| Crystal | Case | Theory | Result |
|---|---|---|---|
| gaseous HfCl3(acac) | name: (acetylacetonato)trichlorohafnium | ωB97X-D3(BJ) | center-to-ligand d_min(Hf–Cl) 2.346 Å; longest center-to-ligand Hf–Cl distance 2.365 Å; center-to-ligand d_min(Hf–O) 2.057 Å; longest center-to-ligand Hf–O distance 2.131 Å; smallest Cl–Hf–Cl bond angle 99 degrees; maximum Cl-Hf-Cl angle 117 degrees |
| gaseous HfCl4(PH3) | name: tetrachloro(phosphine)hafnium | ωB97X-D3(BJ) | center-to-ligand d_min(Hf–Cl) 2.338 Å; longest center-to-ligand Hf–Cl distance 2.350 Å; distance between Hf and P 2.793 Å; smallest Cl–Hf–Cl bond angle 100 degrees; maximum Cl-Hf-Cl angle 117 degrees; narrowest Cl–Hf–P angle 79 degrees |
| gaseous HfCl4(OMe2)⁺ | doublet, cation of: tetrachloro(dimethyl ether)hafnium | ωB97X-D3(BJ) | center-to-ligand d_min(Hf–Cl) 2.289 Å; longest center-to-ligand Hf–Cl distance 2.461 Å; distance between Hf and O 2.145 Å; smallest Cl–Hf–Cl bond angle 63 degrees; maximum Cl-Hf-Cl angle 124 degrees; narrowest Cl–Hf–O angle 85 degrees |
| gaseous HfCl4(PH3)⁻ | doublet, anion of: tetrachloro(phosphine)hafnium | ωB97X-D3(BJ) | center-to-ligand d_min(Hf–Cl) 2.425 Å; longest center-to-ligand Hf–Cl distance 2.443 Å; distance between Hf and P 2.645 Å; smallest Cl–Hf–Cl bond angle 94 degrees; maximum Cl-Hf-Cl angle 154 degrees; narrowest Cl–Hf–P angle 81 degrees |